DFT results

r2SCANh run on BiAl7Te16O44 in P1 finished: calculated band gap = 3.71 eV
HSE06 run on Ba24W7TeO48 in Fm-3m finished: volume = 17.2 Å³ per atom
r2SCAN run on Sr3Ga5 in P63/mmc, (10-14) surface finished: work function = 3.15 eV
r2SCAN run on Sc3Mg3Pd2 in P4/mmm finished: formation energy = -0.47 eV per atom
r2SCAN+rVV10 run on Hg2SnS2Br2 in P21/c finished: volume = 27.8 Å³ per atom
r2SCAN+rVV10 run on RbBa2Sb5 in Cmc21 finished: magnetic moment = 0.00 μB per atom
an estimate of Ce³⁺'s light (r2SCAN+U ΔSCF and a learned potential's force constants) run on Ca5ZnO6 in C2/m finished: estimated Stokes shift of Ce³⁺ = 0.25 eV, estimated width of each of Ce³⁺'s two emission bands at 300 K = 210 meV
r2SCAN run on HoFe6Ge6 in Cmcm finished: bulk modulus = 130 GPa
r2SCAN run on FeAl5(001) in I4/mcm finished: surface energy = 1.54 J/m²
HSE06 run on AgAl3As2Te2 in C2 finished: calculated band gap = 1.82 eV
r2SCAN run on Zn2HfO4 in C2/m finished: calculated band gap = 3.32 eV
r2SCAN+rVV10 run on GeTe3(01-2) in P1 finished: surface energy = 0.31 J/m²
r2SCAN run on Hf15SbN8 in Imm2 finished: density = 12.93 g/cm³, energy above competing phases = 218 meV/atom, cohesive energy = 6.87 eV/atom, states at Fermi level = 0.47 per eV per atom
r2SCAN run on L12 VIr3 finished: density = 18.85 g/cm³, energy above competing phases = 19 meV/atom, cohesive energy = 7.05 eV/atom, states at Fermi level = 0.44 per eV per atom
r2SCAN+rVV10 run on InRe4C14O14I3 in C2/c finished: magnetic moment = 0.00 μB per atom
HSE06 run on Ga10Sn2O19 in Cmc21 finished: calculated band gap = 2.86 eV
PBEsol run on Sr3Pt2Zn in Pnma finished: bulk modulus = 44 GPa
r2SCAN run on Sc2Cu17 in P63/mmc, slab: large (remark: −2.64 eV and −2.04 eV on other faces) finished: adsorption energy of F by r2SCAN = -1.93 eV
PBE0 run on AgIn7Si4F24 in P-43m finished: formation energy = -2.62 eV per atom
revTPSS run on Ni4GeSi3 in P21/m finished: formation energy = -0.52 eV per atom
r2SCAN's harmonic phonons, and in part a learned potential's expansion of a structure that it relaxed and DFT didn't run on karrooite (MgTi2O5) in Cmcm finished: zero-point shift of the gap, with r2SCAN's phonons = -545 meV, shift of the gap at 300 K from the static crystal's, with r2SCAN's phonons = -592 meV, change of the gap with temperature near 300 K, with r2SCAN's phonons = -0.397 meV/K
r2SCAN+rVV10 run on TeSe5 in C2, (100) surface finished: surface energy = 0.19 J/m²
r2SCAN+rVV10 run on trigonal LiNbO3(11-23) finished: surface energy = 1.40 J/m²
r2SCAN+rVV10 run on SrB4 in P4/mbm, no spin finished: formation energy = -0.40 eV per atom